Computed values

HfTi2ZrO8 in P422; HSE06 (remark: doubtful: it includes the strain energy of another functional's geometry); formation energy referenced to the P$\bar{4}$2m phases of Hf$_{3}$ZrO$_{8}$ and Ti$_{3}$ZrO$_{8}$ -50.39 meV/atom
ordered Hf$_{0.5}$Ti$_{0.25}$Zr$_{0.25}$O$_{2}$ in #111; PBE (remark: doubtful: the cell and its end members may not have kept one structure); formation energy referenced to the P$\bar{4}$2m phases of Hf$_{3}$ZrO$_{8}$ and Ti$_{3}$ZrO$_{8}$ -30.63 meV/atom